1. In₂BiSbO₈ [Immm, orthorhombic]: HISS+SOC calculated band gap 2.82 eV
2. SrMgO₂ [R-3m, rhombohedral]: HSE calculated band gap 5.20 eV